Simulation summary

formula & symmetry & system & theory & remark & result \\
\hline
InAl2As3 & I-4m2 & (100) surface, 4.1 Å film & revPBE & - & electron affinity 3.39 eV \\
CaAl2Si2(11-20) surface & P-3m1 & 6.2 Å thick layer & PBE+D4 & doubtful: it includes the strain energy of another functional's geometry & surface energy 1.13 J/m2 \\
AgLiS(100) surface & Cmcm & 6.8 Å thick layer & DFT-LDA & - & mean nearest-neighbour distance 2.348 Å; vertical distance between the film's topmost and bottommost nuclei 4.705 Å; shortest interatomic contact 2.327 Å \\
Sr2SeS & P4/mmm & - & r2SCAN meta-GGA & - & length of lattice vector a 4.360 Å; c 6.166 Å; ρ_calc 4.055 g/cm³; mean nearest-neighbour distance 3.083 Å; shortest interatomic contact 3.083 Å \\
Na3BSeS2 & C2/c & - & r2SCAN+D3(BJ) & - & volume 20.9 Å³ per atom \\
orthorhombic BaBr2(001) surface & Pnma & 9.9 Å thick layer & DFT (PBEsol) & - & surface energy 0.22 J/m2 \\
CdZn3SO3 & Pm & Cd-site Ga, +1.5% biaxial strain in the (001) plane (indexed on the ordered cell), 1 in 4 & DFT (PBEsol) & - & energy of substitution -0.82 eV \\
MgGePb2N4 & I-4 & Li substituting for Ge, 1 in 4 & r2SCAN+D3(BJ) & - & mean density of states in a window of roughly ±0.4 eV centred on EF 0.214 states/eV per atom \\
TlBi2(11-20) surface & P6/mmm & 8.6 Å thick layer & DFT (PBE) & - & E_vac − EF 3.92 eV \\
Ta2O5(001) surface & C2/m & 13.8 Å thick layer & MACE-MPA-0 (machine-learned potential) & - & surface energy 0.81 J/m2 \\
K2PtF6(10-10) surface & P-3m1 & 10.2 Å thick layer & DFT (PBE) & - & electron affinity 3.31 eV \\
L10 MgIn(110) surface & - & 14.0 Å thick layer & PBE+D3(BJ) & doubtful: it includes the strain energy of another functional's geometry & surface energy 0.85 J/m2 \\
B4 MgSe(11-20) surface & - & 8.4 Å thick layer & DFT (PBEsol) & - & surface energy 0.47 J/m2 \\
HfSSe & P3m1 & atomically thin sheet, 3 ML & DFT-LDA & doubtful & ionization energy 5.84 eV \\
2H-SiC(11-20) surface & - & 6.2 Å slab, dangling bonds saturated with H & DFT (PBEsol) & - & centre-to-centre vertical distance between the film's highest and lowest atoms other than hydrogen 4.585 Å; shortest distance between non-H atoms 1.871 Å \\
MgSn3O4 & I4mm & atomically thin sheet, 1 monolayer & r2SCAN+D3(BJ) & - & cleavage energy Ecl 0.45 J/m2 \\
Na2TaNbO6 & P4mm & - & r2SCAN meta-GGA & doubtful: it includes the strain energy of another functional's geometry & formation energy per atom -2.84 eV/atom \\
SnSi & Pmma & - & PW91 & - & mean density of states in a window of roughly ±0.2 eV centred on EF 0.148 states/eV per atom \\
Mg3Cd5Se2Te6 & R3m & neutral Se vacancy (next to 4 Cd), 48-atom supercell, referenced to the pure elements & PET-OMat-S (machine-learned potential) & - & E_form 2.53 eV \\
GeSi2N4(010) surface & P21/m & 5.9 Å thick layer & PBE+D3 & doubtful: it includes the strain energy of another functional's geometry & surface energy 2.53 J/m2 \\
Hf2CN(010) surface & C2/m & 4.9 Å thick layer & DFT (PBE) & - & mean nearest-neighbour distance 2.233 Å; vertical distance between the film's topmost and bottommost nuclei 3.237 Å; shortest interatomic contact 2.208 Å \\
CrMnAs2 & Pmc21 & - & DFT-LDA & - & largest local magnetic moment (spin contribution) 2.211 Bohr magnetons \\
Zr3Ge3N8 & R3 & Zr-site Hf, substitution level 1/6 & PET-OMat-S (machine-learned potential) & - & energy of substitution -0.20 eV \\
InSbSe2Te & - & Sb-site Sn in a sheet, 14.3% Sn substitution & PBE+D3 & doubtful & E_vac − EF 4.88 eV \\